DFT results

## a-Ga2O3, Ga atom (bonded to 5 O; 2.29 Å from the defect) at an O vacancy (charge 0; the missing O was bonded to 4 Ga; nearest metals Ga at 2.0 Å, Ga at 2.1 Å, Ga at 2.3 Å, Ga at 2.3 Å and Ga at 3.1 Å)
HSE06 on r²SCAN geometries results
remark: such values missed their lab check; a learned potential made the glass
⁷¹Ga quadrupolar coupling constant C_Q: -20.2 MHz

## amorphous GaZnO_x (Ga/Zn = 1/1), Ga atom (bonded to 4 O; 2.96 Å from the defect) at an O vacancy (charge +2; the missing O was bonded to 4 Zn; nearest metals Zn at 1.8 Å, Zn at 2.1 Å, Zn at 2.4 Å, Zn at 2.5 Å and Ga at 3.0 Å)
HSE06 on r²SCAN geometries results
remark: such values missed their lab check; a learned potential made the glass
⁷¹Ga quadrupolar coupling constant C_Q: 18.3 MHz

## amorphous GaZnO_x (Ga/Zn = 2/1), Ga atom (bonded to 4 O; 3.79 Å from the defect) at an O vacancy holding one H (charge -1; as H on metal; the missing O was bonded to 3 Ga; nearest metals Ga at 1.2 Å, Ga at 1.8 Å, Ga at 2.8 Å, Ga at 2.9 Å and Zn at 3.5 Å)
r2SCAN results
remark: such values missed their lab check; a learned potential made the glass; metals trap two of the electrons
⁷¹Ga quadrupolar coupling constant C_Q: -25.9 MHz
quadrupole asymmetry parameter η: 0.85

## amorphous In-Ga-Zn oxide (In:Ga:Zn = 1:2:1), Ga atom (bonded to 5 O; to 4 O without the defect; 2.64 Å from the defect) at interstitial H (charge -1; as a hydroxyl; nearest metals Zn at 2.5 Å, Ga at 2.5 Å, Ga at 2.6 Å, Zn at 2.9 Å and Ga at 3.1 Å)
LAK on r²SCAN geometries results
remark: such values missed their lab check; a learned potential made the glass; it may ionize in a larger cell; metals trap two of the electrons, and in HSE06 such forms are almost never as stable as charge +1; includes a lasting rearrangement of the glass
⁷¹Ga quadrupolar coupling constant C_Q: 8.0 MHz

## amorphous In-Ga oxide (In:Ga = 1:2), Ga atom (with a share of the trapped electrons; neighbours O at 1.87, 1.97 and 1.99 Å; nearest metal Ga at 2.67 Å; 1.71 Å from the defect) at an O vacancy (charge 0; the missing O was bonded to 3 Ga; nearest metals Ga at 1.6 Å, Ga at 1.7 Å, Ga at 2.3 Å, Ga at 2.9 Å and Ga at 3.1 Å)
HSE06 on r²SCAN geometries results
remark: such values missed their lab check; a learned potential made the glass
⁷¹Ga quadrupolar coupling constant C_Q: -27.7 MHz
quadrupole asymmetry parameter η: 0.48

## amorphous InGaO_x (In/Ga = 1/1), Ga atom (bonded to 4 O; to 5 O without the defect; 1.84 Å from the defect) at an O vacancy (charge +2; the missing O was bonded to 1 In and 2 Ga; nearest metals Ga at 1.8 Å, In at 1.9 Å, Ga at 2.9 Å, Ga at 3.2 Å and In at 3.7 Å)
LAK on r²SCAN geometries results
remark: such values missed their lab check; a learned potential made the glass
⁷¹Ga quadrupolar coupling constant C_Q: 21.5 MHz

## amorphous In-Ga oxide (In:Ga = 1:5), Ga atom (bonded to 5 O; 3.33 Å from the defect) at an O vacancy holding one H (charge -1; as H on metal; the missing O was bonded to 1 In and 2 Ga; nearest metals Ga at 1.4 Å, Ga at 1.6 Å, In at 2.4 Å, Ga at 2.9 Å and Ga at 3.4 Å)
r2SCAN results
remark: such values missed their lab check; a learned potential made the glass; metals trap two of the electrons, and in HSE06 such forms are almost never as stable as charge +1
⁷¹Ga quadrupolar coupling constant C_Q: -16.6 MHz
quadrupole asymmetry parameter η: 0.41

## amorphous In-Ga-Zn oxide (In:Ga:Zn = 3:2:1), Ga atom (neighbours O at 1.85, 1.88 and 1.89 Å; H at 1.64 Å; nearest metal Zn at 3.03 Å; 1.64 Å from the defect) at an O vacancy holding one H (charge +1; as H on metal; the missing O was bonded to 1 Ga and 3 Zn; nearest metals Ga at 1.8 Å, Zn at 2.1 Å, Zn at 2.4 Å, Zn at 2.5 Å and In at 3.2 Å)
LAK on r²SCAN geometries results
remark: such values missed their lab check; a learned potential made the glass
⁷¹Ga quadrupolar coupling constant C_Q: -15.8 MHz
quadrupole asymmetry parameter η: 0.39

## amorphous Ga-Zn oxide (Ga:Zn = 5:1), Ga atom (bonded to 4 O; 3.48 Å from the defect) at an O vacancy holding one H (charge -1; as H on metal; the missing O was bonded to 3 Ga; nearest metals Ga at 1.6 Å, Ga at 1.7 Å, Ga at 2.2 Å, Ga at 3.2 Å and Ga at 3.3 Å)
HSE06 on r²SCAN geometries results
remark: such values missed their lab check; a learned potential made the glass; metals trap two of the electrons
⁷¹Ga quadrupolar coupling constant C_Q: 19.1 MHz

## amorphous InGaZnO_x (In/Ga/Zn molar ratio 2/3/1), Ga atom (with a share of the trapped electrons; neighbours O at 1.87, 1.90 and 1.94 Å; nearest metal Ga at 2.44 Å; 1.76 Å from the defect) at an O vacancy (charge 0; the missing O was bonded to 1 In and 2 Ga; nearest metals Ga at 1.7 Å, Ga at 1.8 Å, In at 2.6 Å, In at 3.2 Å and Zn at 3.5 Å)
r2SCAN results
remark: such values missed their lab check; a learned potential made the glass
⁷¹Ga quadrupolar coupling constant C_Q: -23.4 MHz
quadrupole asymmetry parameter η: 0.79

## amorphous InGaZnO_x (In/Ga/Zn molar ratio 1/4/1), Ga atom (neighbours O at 1.82, 1.86, 1.91 and 1.94 Å; nearest metal Ga at 3.03 Å; 3.27 Å from the defect) at interstitial H (charge +1; as a hydroxyl; nearest metals Ga at 2.4 Å, Ga at 2.4 Å, Ga at 2.8 Å, Zn at 2.9 Å and Ga at 3.0 Å)
LAK on r²SCAN geometries results
remark: such values missed their lab check; a learned potential made the glass
⁷¹Ga quadrupolar coupling constant C_Q: 19.0 MHz
quadrupole asymmetry parameter η: 0.23

## amorphous InGaZnO4 (cooled at 3 K/ps), Ga atom (bonded to 4 O; 2.89 Å from the defect) at an O vacancy with one H 2.3 Å away (charge -1; as H on metal; the missing O was bonded to 2 In and 1 Ga; the metals nearest to the vacant site are Ga at 1.4 Å, In at 1.8 Å, In at 2.2 Å, Ga at 3.3 Å and Zn at 3.5 Å)
r2SCAN results
remark: such values missed their lab check; a learned potential made the glass; metals trap two of the electrons, and in HSE06 such forms are almost never as stable as charge +1
⁷¹Ga quadrupolar coupling constant C_Q: 12.1 MHz
quadrupole asymmetry parameter η: 0.63

## amorphous InGaO_x (In/Ga = 2/1), Ga atom (bonded to 4 O; to 6 O without the defect; 2.61 Å from the defect) at an O vacancy (charge +2; the missing O was bonded to 3 Ga; nearest metals Ga at 2.2 Å, Ga at 2.5 Å, Ga at 2.6 Å, Ga at 2.8 Å and Ga at 3.1 Å)
r2SCAN results
remark: such values missed their lab check; a learned potential made the glass; the structure isn't a minimum in HSE06
⁷¹Ga quadrupolar coupling constant C_Q: 25.8 MHz
quadrupole asymmetry parameter η: 0.19